First-principles data

Calculations on In5Al2Sb7 (R3m) with DFT (PBEsol) yield a compression modulus of 45 GPa.

Calculations on Be1 Hg1 S3 Zn1 (Imm2) (+1.5% biaxial strain in the (100) plane, other dimensions held) with DFT (r2SCAN) yield a computed E_gap of 1.56 eV.